DFT results

[r2SCAN+U] Cu2NiO4 [C2/c], (021) surface, ending in half a plane of O over half a plane of Cu, half a plane of O and O, from the bulk band edges: ionization potential (IP) = 6.9 eV
[r2SCAN+U] NiLa2O3F2 [Cccm], (110) facet, La termination above F, from the bulk band edges: ionization potential (IP) = 3.4 eV
[r2SCAN+U+rVV10] N2H8VOF4 [Pna21], (110) facet, H (out of NH2O) termination above NHO (out of NH2O) and HF, from the bulk band edges: ionization potential (IP) = 5.1 eV
[r2SCAN] FeCaOSe [Pnma], (013) facet, O termination above Fe, from the bulk band edges: ionization potential (IP) = 4.0 eV
[r2SCAN] Sn3Mg2O8 [P63mc], (11-20) facet, O termination above a half-occupied layer of Sn2O2 and Mg2SnO4, from the bulk band edges: ionization potential (IP) = 7.0 eV
[HSE06] NbLi5O5 [C2/m], (001) facet, a half-occupied layer of Li termination above Li and O, from the bulk band edges: ionization potential (IP) = 5.2 eV
[HSE06] Ga6Ca5O14 [Cmc21], (100) facet, CaGa2O4 termination above 2 O, from the bulk band edges: ionization potential (IP) = 7.8 eV
[r2SCAN] brownmillerite Sr2In2O5 [Ima2], (010) surface, ending in half a plane of O over O, from the bulk band edges: ionization potential (IP) = 5.8 eV
[HSE06] epsilon-InSe [P-6m2], (0001) surface, ending in Se over In, from the bulk band edges: ionization potential (IP) = 5.7 eV
[HSE06] CuY2O4 [Cmce], (111) facet, O termination above 2 Cu, from the bulk band edges: ionization potential (IP) = 6.2 eV
[HSE06] Cd2HgS3 [Cc], (010) facet, HgCdS2 termination above Cd2S2, from the bulk band edges: ionization potential (IP) = 6.6 eV
[HSE06] Ba2RuH6 [Fm-3m], (331) surface, ending in 2 H over BaH, from the bulk band edges: ionization potential (IP) = 4.3 eV